Computed values

We ran transition-state theory on r²SCAN+rVV10 (no better than guessing on published processes) on the initial uptake of bis(ethylbenzene)molybdenum with no inhibitor on bare Mo(110) versus amorphous TiO2 with 4.1 OH per nm² (precursor at 10 Pa) (remark: this method missed its lab check on sticking probabilities; first steps on ideal surfaces, not a film's selectivity; one patch of a glass that a learned potential made; the limits are for a further step that takes 1 s or no time; this approach missed its lab check on selectivity; uptake on Mo(110) may be too high; uptake on TiO2 may be too low) and found that its lower bound on the orders of magnitude by which uptake is faster on Mo(110) than on TiO$_2$ at 250 °C is 0.0, its lower bound on the orders of magnitude by which uptake is faster on Mo(110) than on TiO$_2$ at 350 °C is 4.8, its upper estimate of log10 of the uptake rate on Mo(110) relative to TiO$_2$ at 250 °C is 7.8 and its upper estimate of log10 of the uptake rate on Mo(110) relative to TiO$_2$ at 350 °C is 9.7.
We ran r²SCAN+rVV10 on a short-circuited metal-insulator-metal stack (metal: Al(111), insulator: wurtzite AlN(0001)) (10 cation layers thick, fcc Al strained to match the film, abrupt interfaces, single domain, layers numbered along the polarization direction) (remark: not checked against measurements; an electrode reconstructed) and found that its DOS(E$_F$) of cation plane 1 is 0.0036 per eV per cation, its DOS(E$_F$) of cation plane 2 is 0.00034 per eV per cation, its DOS(E$_F$) of cation plane 3 is 3.3e-05 per eV per cation, its DOS(E$_F$) of cation plane 4 is 3.4e-06 per eV per cation, its DOS(E$_F$) of cation plane 5 is 7.9e-07 per eV per cation and its DOS(E$_F$) of cation plane 6 is 2.9e-06 per eV per cation.
We ran r²SCAN on an O atom (bonded to 4 In; 3.32 Å from the defect) at an O vacancy holding one H (charge +1; as H on metal; the missing O was bonded to 4 In; nearest metals In at 2.0 Å, In at 2.1 Å, In at 2.4 Å, In at 2.4 Å and In at 3.7 Å) in amorphous-phase In$_2$O$_3$ (remark: not checked against measurements; a learned potential made the glass; without the cell's charged background, about 0.2 eV higher per unit of positive charge; with the core hole its sign may differ) and found that its initial-state O 1s binding energy relative to the average for oxygen in the defect-free film is 0.56 eV and its O 1s BE shift (initial state only, same atom, defective minus pristine) is -0.01 eV.
We ran PBEsol on r²SCAN geometries on aluminum diffusing by the vacancy mechanism in vanadium(III) nitride (space group P$\bar{6}$m2, #187) (substituting for V, as a complex with a vacant V site) (remark: the same calculation in r2SCAN missed its lab check; a structure wasn't relaxed in its final electronic state) and found that its activation energy of diffusion at a fixed vacancy concentration is 2.22 eV.